formula & space group & theory & elastic constant C33 [GPa] & elastic constant C44 [GPa] & Poisson's ratio (Voigt–Reuss–Hill average) & polycrystalline longitudinal elastic wave velocity vl [km s⁻¹] & vt (polycrystal) [km s⁻¹] & elastic-constant Debye temperature TD [K] \\
\hline
trigonal Hg3Mg3S4Se2 & P3m1, No. 156 & r2SCAN meta-GGA & 88.87 & 14.04 & 0.365 & 3.853 & 1.778 & 202.5 \\